Calculated properties

Calculations on Ag3Sb2F18 (space group P21/c) with r²SCAN+rVV10 yield an electron mass (along b) of 9.1 m_e and an electron mass (along c) of 14 m_e.
With r2SCAN meta-GGA, we obtain for Li4ReO5 (space group P-1) an electron mass (at 3° from [11−1]) of 2.4 m_e, an electron mass (at 19° from [111]) of 3.9 m_e and an electron mass (at 18° from [1−10]) of 17 m_e.